{"formula": "Cs2CdAsH", "sg": "P21/m", "xc": "hybrid DFT (HSE06)", "remark": "doubtful", "hole mass (harmonic mean over directions) [m_e]": 2.878}
{"formula": "monoclinic Ca₂N₃Nb", "sg": "#15", "case": "-1% biaxial strain in the (010) plane", "xc": "DFT-PBEsol", "hole mass (harmonic mean over directions) [m_e]": 1.776, "energy relative to the unstrained cell [meV/atom]": 1.685, "mean in-plane stress, positive in tension [GPa]": -1.681}
{"formula": "h-BN", "sg": "P63/mmc", "xc": "rSCAN", "remark": "doubtful", "hole mass (harmonic mean over directions) [m_e]": 1.010}
{"formula": "MnNiCl6", "sg": "P-31m", "xc": "HLE16", "remark": "doubtful", "hole mass (harmonic mean over directions) [m_e]": 2.721}
{"formula": "tetragonal Mg₃N₂OZn", "sg": "#123", "xc": "DFT-PBEsol", "remark": "doubtful", "hole mass (harmonic mean over directions) [m_e]": 1.167}
{"formula": "8H-silicon carbide", "sg": "#186", "case": "-2.4% biaxial strain in the (11-20) plane, other dimensions held", "xc": "DFT-PBEsol", "hole mass (harmonic mean over directions) [m_e]": 0.595, "energy relative to the unstrained cell [meV/atom]": 23.96, "mean in-plane stress, positive in tension [GPa]": -15.16, "expt.": "unstrained SiC (phase not stated): hole mass 1 m_e"}
{"formula": "trigonal PbTe₂Zn", "sg": "#156", "xc": "EV93", "hole mass (harmonic mean over directions) [m_e]": 0.525}
{"formula": "Ca2TiSnO6", "sg": "Fm-3m", "xc": "DFT-PBEsol", "remark": "doubtful", "hole mass (harmonic mean over directions) [m_e]": 1.089}
{"formula": "orthorhombic Bi₂GeO₅", "sg": "#36", "case": "-1.2% uniaxial strain along [010]", "xc": "DFT (r2SCAN)", "hole mass (harmonic mean over directions) [m_e]": 1.514, "energy relative to the unstrained cell [meV/atom]": 0.792, "uniaxial stress, positive in tension [GPa]": -1.220}
{"formula": "R-niobium pentoxide", "case": "-1.5% biaxial strain in the (100) plane", "xc": "DFT-PBEsol", "hole mass (harmonic mean over directions) [m_e]": 1.925, "energy relative to the unstrained cell [meV/atom]": 4.960, "mean in-plane stress, positive in tension [GPa]": -3.940}
{"formula": "tetragonal CClN", "sg": "#107", "case": "at 1.5 GPa", "xc": "rVV10", "hole mass (harmonic mean over directions) [m_e]": 1.323}
{"formula": "monoclinic Ba₄Ge₄MgSr₃", "sg": "#6", "xc": "MGGAC", "hole mass (harmonic mean over directions) [m_e]": 0.756}
{"formula": "orthorhombic LuN₄O₂Ta₂Y", "sg": "#42", "xc": "DFT (r2SCAN)", "hole mass (harmonic mean over directions) [m_e]": 0.358, "median energy of the optical transitions [eV]": 5.054}
{"formula": "trigonal lanthanum lutetium oxide", "sg": "#156", "case": "+0.8% biaxial strain in the (11-20) plane", "xc": "vdW-DF-C09", "hole mass (harmonic mean over directions) [m_e]": 1.078}
{"formula": "hexagonal F₃GeH", "sg": "#173", "case": "at 8 GPa", "xc": "rVV10", "hole mass (harmonic mean over directions) [m_e]": 2.223}
{"formula": "GdTaO4", "sg": "P2/c", "xc": "DFT-PBEsol", "hole mass (harmonic mean over directions) [m_e]": 1.728, "largest spin moment on one atom [μB]": 6.870}
{"formula": "GaAl2N3", "sg": "P3m1", "xc": "GLLB-SC", "remark": "doubtful", "hole mass (harmonic mean over directions) [m_e]": 0.683}
{"formula": "triclinic GaSe₂", "sg": "#1", "case": "+1.6% uniaxial strain along [100]", "xc": "TASK", "remark": "doubtful", "hole mass (harmonic mean over directions) [m_e]": 1.071}
{"formula": "rhombohedral AlO₆Y₃", "sg": "#146", "case": "at 6 GPa", "xc": "DFT (r2SCAN)", "remark": "doubtful", "hole mass (harmonic mean over directions) [m_e]": 2.180}
{"formula": "monoclinic Br₇SrTa", "sg": "#11", "xc": "DFT-PBEsol", "remark": "doubtful: the cells may differ in a second way, such as a distortion that only some of them made, so their differences needn't come from the stated change", "hole mass (harmonic mean over directions) [m_e]": 3.279}
{"formula": "monoclinic AlLaO₅Ti", "sg": "#15", "case": "+3% biaxial strain in the (001) plane", "xc": "DFT-PBEsol", "remark": "doubtful", "hole mass (harmonic mean over directions) [m_e]": 4.146}
{"formula": "wurtzite beryllium telluride", "xc": "DFT (r2SCAN)", "hole mass (harmonic mean over directions) [m_e]": 0.360, "shear modulus (Hill average) [GPa]": 42.23, "Young's modulus (Hill average) [GPa]": 102.4, "elastic constant C11 [GPa]": 120.6, "elastic constant C12 [GPa]": 34.23}
{"formula": "rhombohedral C₆Si₅Sn", "sg": "#146", "case": "-1% uniaxial strain along [0001]", "xc": "DFT-PBEsol", "hole mass (harmonic mean over directions) [m_e]": 0.615, "energy relative to the unstrained cell [meV/atom]": 1.699, "uniaxial stress, positive in tension [GPa]": -4.813}
{"formula": "trigonal Cd₃Mg₃S₄Se₂", "sg": "#156", "case": "-3% biaxial strain in the (0001) plane", "xc": "GLLB-SC", "hole mass (harmonic mean over directions) [m_e]": 0.531}
{"formula": "HgI", "sg": "I4/mmm", "xc": "HLE17", "hole mass (harmonic mean over directions) [m_e]": 0.941}
{"formula": "Sr2ScNbO6", "sg": "I4/m", "xc": "DFT-PBEsol", "remark": "doubtful", "hole mass (harmonic mean over directions) [m_e]": 2.225}
{"formula": "BaPdO3", "sg": "P63mc", "case": "on the lattice of CaPdO3", "xc": "MGGAC", "remark": "doubtful", "hole mass (harmonic mean over directions) [m_e]": 2.050}
{"formula": "triclinic C₆H₂B₂Cl₂O₄", "sg": "#2", "case": "at 4 GPa", "xc": "TASK", "remark": "doubtful", "hole mass (harmonic mean over directions) [m_e]": 1.345}
{"formula": "orthorhombic ClCs₂I₃Zn", "sg": "#71", "xc": "DFT (r2SCAN)", "hole mass (harmonic mean over directions) [m_e]": 4.172}
{"formula": "monoclinic C₁₆H₂₈N₂O₂Hg", "sg": "#5", "xc": "r2SCAN+D3(BJ)", "hole mass (harmonic mean over directions) [m_e]": 4.688}
{"formula": "Ba3Sc2Bi4", "sg": "C2/m", "case": "+1.5% biaxial strain in the (100) plane, other dimensions held", "xc": "WC", "hole mass (harmonic mean over directions) [m_e]": 0.497}
{"formula": "In4Ga2AlP7", "sg": "R3m", "case": "+1% uniaxial strain along [1-100], other dimensions held", "xc": "DFT (r2SCAN)", "hole mass (harmonic mean over directions) [m_e]": 0.228, "energy relative to the unstrained cell [meV/atom]": 0.905, "uniaxial stress, positive in tension [GPa]": 1.315}